Calculated properties

formula & space group & method & mean Mg Bader volume [Å3] & mean Ti Bader volume [Å3] & mean In Bader volume [Å3] \\
\hline
orthorhombic Mg$_3$Ti$_3$In$_2$ & Amm2, #38 & r²SCAN & 7.3 & 20.7 & 37.3 \\